Computed values

crystal & space group & case & theory & remark & result \\
\hline
conversion of [Pt(H₂O)₄]²⁺ to dissolved [Pt(C₃H₂O₄)(H₂O)₂] in water with uptake of one C₃H₂O₄²⁻ and loss of 2 H₂O & - & ligand, in any protonation state: malonate & r2SCAN-D4/SMD//B3LYP-D4 with no outer waters & the same calculation in ωB97M-V/SMD missed its lab check; the method's mean absolute error on like measurements is 8.8 log units; a structure keeps a stray imaginary mode & log10 of the stability constant at 25 °C 28.7 \\
aqueous oxidation of the Ge-Si bond of GeH-Si at a corner of a ten-atom cage cut from silicon and capped with H, as on a (111) face, with Si elsewhere (a cluster model of SiGe) by H2O2 & - & 3 further explicit waters, etchant at 1 mol/L, multistep oxidation & LC-ωPBE-D3(BJ)/SMD//B3LYP-D4 & this method missed its lab check; in ωB97M-V/SMD it lies below a neighboring minimum, so is no barrier from that side & Gibbs free energy of the first transition state (Si-O bond formation and 2 H transfers) relative to the separated reactants at 25 °C 101.5 kJ/mol \\
H at the Σ5 (001) twist boundary in body-centred cubic Mo & - & one solute atom per 0.99 nm² & r2SCAN & not checked against measurements & E_seg^FS (interstitial site in bulk Mo → most stable site on either fracture surface, negative = bound) -1.42 eV \\
H-saturated Si(110) (one H bonded to each top Si atom) after 4.8 HCl per nm² have been adsorbed & - & 1.25 nm² cell & r2SCAN+rVV10 & a rebuilt layer, which a real surface needn't reach & mean Bader charge per added chlorine atom bonded to 1 Si -0.77 e; d_Cl-Si (avg.), added Cl bound to 1 Si 2.058 Å \\
non-crystalline Si₃N₄ with 4.3 surface NH₂ and 4.3 surface NH per square nanometer & - & reaction N-H* + MoCl5 → N-MoCl4* + HCl at a full inhibitor layer of dichlorodimethylsilane (bound by SiMe2Cl2 + H* → SiC2H6Cl* + HCl; 2.6 per nm²), 1.16 nm² cell, gas at 10 Pa & transition-state theory on rev-vdW-DF2//r2SCAN+rVV10 & not checked against measurements; from a constrained structure, not a true saddle; its edge-sharing tetrahedra may be unusually reactive; one patch of a glass that a learned potential made; the slab has a lower form; with estimated vibrations & log10 γ (γ = reaction probability per collision) at 400 °C -9.9 \\
rhombohedral Mo6 Se8 Y1 & R3̄ & r2SCAN structure & LAK & - & product of bulk resistivity and electron mean free path for current along a, with constant mean free path 113 ×10⁻¹⁶ Ω m²; product of bulk resistivity and electron mean free path for current along c, with constant mean free path 25.6 ×10⁻¹⁶ Ω m²; product of bulk resistivity and electron mean free path ρ_0λ (constant λ, conductivity averaged over directions) 52.9 ×10⁻¹⁶ Ω m² \\
the gas-phase addition MoO2F2 + HCHO → Mo(HCOO)(OH)F2 & - & - & CCSD(T)//ωB97X-D3(BJ) & not checked against measurements; its basis overbinds saddles with such heavy atoms, so the barrier is probably too low & enthalpy change at 298 K from the separated reactants to the singlet activated complex of step 2 of 2 179.3 kJ/mol \\
3C-SiC & - & beryllium atom occupying a silicon lattice site, charge -1, 1 unpaired electron & HSE06 & its small supercell probably lowers the symmetry; from a small supercell, whose images affect the defect strongly & on-site force constant of Be along the softest direction 6.6 eV/Å²; intermediate principal value of the onsite force-constant tensor Φ_ii of the beryllium atom 13.1 eV/Å²; on-site IFC of Be (stiffest axis) 13.2 eV/Å² \\
gaseous S(OH)⁺ & - & triplet, cation of: hydroxosulfur & ωB97X-D3(BJ) & - & ω_1 (harmonic, 3 modes in ascending order) 861 1/cm; ω_2 (harmonic, 3 modes in ascending order) 1109 1/cm; ω_3 (harmonic, 3 modes in ascending order) 3596 1/cm \\
adsorbate-free Ru(0001) surface & - & ordered monolayer of the carboxylic acid C9H18O2 (R-COOH → RCOO* + ½ H2, R = octyl), 5.29 molecules per nm², 1 per cell & optB88-vdW on rev-vdW-DF2 geometries & this kind of calculation missed its lab check; such changes were mostly too negative; noisy by about 0.05 eV & ΔΦ -1.79 eV \\
W(110) (clean surface) & - & MoOCl4 adsorbed on a full inhibitor layer of butanethiol (bound by BuSH → C4H9* + S* + ½ H2; 2.7 per nm²), less one molecule per cell,, 1.48 nm² cell & optB88-vdW//r2SCAN+rVV10 & not checked against measurements & E_ads of the molecule (negative = bound) -4.70 eV \\
formation of the SO⁺/OH⁻ ion pair in electron collisions with free SO(OH) molecules & - & - & PBE0-D3(BJ)//ωB97X-D3(BJ) & not checked against measurements & thermodynamic threshold energy at 0 K 11.81 eV \\